First-principles data

Crystal  Space group  Functional  Static relative permittivity
CsKCa2As2  P4mm  DFT-PBEsol  14.1